{"compound": "a single O adatom on monolayer 1T-PtSe2", "method": "r²SCAN+rVV10", "d(ad–Se), shortest, most stable site [angstrom]": 1.64, "perpendicular height over the clean surface's highest atom, in the most favorable site [angstrom]": 1.51, "Bader charge at the most stable site [e]": -0.94, "Hirshfeld spin moment (absolute value) of the adsorbed atom at its global-minimum adsorption site [μB]": 0.00}